First-principles data

Within PBE0-D3(BJ), the gas-phase reaction TiF2(OH)2 → TiF(OH)2 + F is found to have a r(Ti-F), leaving ligand, reactant geometry of 1.761 Å, a total Wiberg-Mayer bond order to the leaving ligand of 0.84, a relaxed force constant of the breaking bond of 429 N/m, a Bader charge of the leaving ligand in the reactant of -0.65 e and a ΔE_elec for dissociation into unrelaxed fragments of 589 kJ mol⁻¹.

the gas-phase reaction TiF2 → TiF + F was studied in PBE0-D3(BJ), where its r(Ti-F), leaving ligand, reactant geometry equals 1.790 Å, its total Wiberg-Mayer bond order to the leaving ligand equals 0.79, its relaxed force constant of the breaking bond equals 377 N/m, its Bader charge of the leaving ligand in the reactant equals -0.73 e and its ΔE_elec for dissociation into unrelaxed fragments equals 609 kJ mol⁻¹.